First-principles data

crystal, space group, system, functional, remark, result
V_O with added H near the a-HfO2/a-InGaZnO4 interface, -, 1.1 Å into the amorphous HfO2 from interface 1, TASK, one site in one model; shallow levels aren't counted; the passivant doesn't stay bonded at the defect; a nearby site is lower; a lower state of another sort isn't counted; includes a wider rearrangement of the stack, thermodynamically stable charge state for all Fermi levels in the gap of amorphous InGaZnO4 3 e
F atom adsorbed on Ir(211) at a F precoverage of 14.6 nm⁻², -, 1.09 nm² cell, rev-vdW-DF2, "the layer rearranges into a higher form than its reference, and a lower one may exist; the layer has a lower arrangement that the search missed", net Bader charge of the adsorbate -0.47 e; adsorption-induced work function change 0.07 eV; highest-frequency harmonic mode of the adsorbate 553 1/cm
otherwise H-terminated Ge(001)-2×1 with −3.0% in-plane strain, -, "reaction Cl* + H* → HCl(g) (recombinative desorption) at neighbouring atoms of two dimers in one row (Ge-Cl and Ge-H), 2.41 nm² cell", transition-state theory on HSE06-D3(BJ)//r²SCAN+rVV10, r2SCAN+rVV10 missed its lab check on barriers; a lower path may exist; the products lie above the transition state; the saddle may be that of another motion, "log₁₀ of the first-order rate constant for barrier crossing at 300 °C, in s⁻¹ -3.2; log₁₀ of the first-order rate constant for barrier crossing at 400 °C, in s⁻¹ -0.6; log₁₀ of the first-order rate constant for barrier crossing at 500 °C, in s⁻¹ 1.4"
HZO (HfZrO4), #7, "Mg_Hf center, net spin 0 μB at charge 0 and 1 μB at charge -1", r²SCAN, the same atoms are lower as another defect; one charge is never the lowest (negative U); one vibration describes it poorly; such values missed their lab check, effective vibrational quantum ħΩ at charge 0 along the generalized coordinate Q between charge states 0 and -1 69 meV; effective vibrational quantum ħΩ at charge -1 along the generalized coordinate Q between charge states 0 and -1 32 meV
C40 HfSn2, -, r2SCAN structure, LAK, -, v_F (Fermi-surface average) 7.61 ×10⁵ m/s
free-standing (100) slab of polar orthorhombic (Pca21) ZrO2 with 4 cation layers, -, "polar axis c, with 2 × (O replaced by 2 F) on each face per 26 Å² cell", r²SCAN+rVV10, the same calculation in HSE06 missed its lab check; the k-mesh can miss a band edge, mean bulk-based ionization potential (IP) of the top and bottom surfaces 9.39 eV
bare Ag(111), -, "ordered monolayer of the thiol C12H26S (R-SH → RS* + ½ H2, R = dodecyl)", r²SCAN+rVV10 on rev-vdW-DF2 geometries, "not checked against measurements; without the metal adatoms that real thiolates bind; a small difference, which magnifies errors", differential reaction energy per molecule from 3.97 to 4.63 molecules/nm² (negative = favorable) -1.7 eV; differential reaction energy per molecule from 4.63 to 5.56 molecules/nm² (negative = favorable) -1.6 eV
"HfO2 (polar orthorhombic, No. 29) doped with In and Ta on 3.12% and 3.12% of the cation sites respectively", -, "stress-free, one quasi-random Hf30InTaO64 cell, uniform polarization reversal through the tetragonal structure", r²SCAN+rVV10, not checked against measurements, "ΔE_sw (switching barrier) 83.6 meV per formula unit; ΔE between final and initial polarization states, E_final − E_initial, with dopants kept on their original sites -0.7 meV per formula unit; spontaneous polarization P_s (half the switched charge along c) 53.9 μC cm⁻²"
the gas-phase dissociation Ru(EtCp)Et(CO)2 → Ru(EtCp)Et(CO) + CO, -, -, B2GP-PLYP-D3(BJ)//ωB97X-D3(BJ), not checked against measurements, bond dissociation energy D_0 1.67 eV
H/Ru(10-15) adlayer system with atomic H, -, 1.35 nm² cell, rev-vdW-DF2, -, Φ(θ = 8.9 nm⁻²) 5.34 eV; Bader net charge per adsorbed species (mean) at 8.9/nm² -0.24 e; Φ(θ = 11.8 nm⁻²) 5.32 eV; Bader net charge per adsorbed species (mean) at 11.8/nm² -0.23 e; Φ(θ = 14.8 nm⁻²) 5.52 eV; Bader net charge per adsorbed species (mean) at 14.8/nm² -0.21 e
amorphous HfO2 bearing 6.7 OH groups per square nanometer, -, "C atom (bonded to H, 2 C and Zr; one of 5 alike) of intact adsorbed ZrCp(NMe2)3, coverage 0.84 per nm²", PBEsol ΔSCF on r²SCAN+rVV10 geometries, "not checked against measurements; one small patch, and a learned potential made the glass; a bond of the surface opens", "core-level C 1s binding-energy shift (relative to C bonded to H, 2 C and Zr in gaseous ZrCp(NMe2)3) -0.57 eV"
Ti, P63/mmc, Co migration by the interstitial mechanism, PBEsol on r²SCAN geometries, the same calculation in r2SCAN missed its lab check; a lower path may be missing, height of the highest saddle point above the substitutional configuration of the diffusing atom 0.77 eV
β-silicon nitride, -, "(V_N–Al_Si) defect complex, charge -1, spin 1/2, on the N site with 3 Si at a mean 1.73 Å, about Cs symmetry, nucleus: Al with 3 N at 1.87 to 1.89 Å, part of the defect, 2.72 Å from the atom with the most spin", HSE06, -, ²⁷Al C_Q 3.12 MHz; electric field gradient asymmetry parameter 0.49; spin density integrated over the atom's Voronoi cell 0.089 electrons; s contribution to the site's PAW-sphere spin magnetisation -0.005 electrons; PAW-sphere p spin population of the atom 0.009 electrons; atomic d spin population ρ_d (PAW sphere) 0.016 electrons
"Int2 (In(OH)2(H2O)-PH2 + HCl, In–P cleavage, InP cluster model, aq.)", -, "3 further explicit waters, etchant at 1 mol/L, its parts already together, a path on which the metal first binds the new group; at this point: with the bond whole and a new group other than water on the metal", ωB97M-V/SMD//B3LYP-D4, -, In-P WBO (bond to leaving group) 0.42; q_IAO(central In) 1.34 e; IAO charge q(P) of the leaving atom 0.19 e; Wiberg bond index of the newly formed In–Cl bond 0.60
dissociation of MoCl2(OH)⁻ into MoCl(OH) and Cl⁻ in the gas phase, -, -, ωB97M-V//ωB97X-D3(BJ), not checked against measurements, energy of dissociation at 0 K 2.42 eV
wurtzite Al0.83Sc0.17N doped with 50% Ga on the cation sites, -, "stress-free, one quasi-random Ga24Al16Sc8N48 cell", GGA-PBEsol, -, c-axis longitudinal acoustic velocity with piezoelectric stiffening 8.10 km/s